Simulation summary

BaAu2O2 (space group I41/amd) | r2SCAN, with a core hole | average O 1s binding energy (core-hole method) 529.32 eV | range of O 1s core-level binding energies across sites 0.00 eV
Bi2InO6 (space group #136), element: O | r2SCAN, with a core hole | average O 1s binding energy (core-hole method) 528.64 eV | range of O 1s core-level binding energies across sites 0.04 eV